Simulation summary

HSE06@PBE predicts that F3 I1 Sn2 in Cmcm (uniaxial strain ∥ [100]: +1%, transverse dimensions constant) has a calculated band gap of 3.04 eV.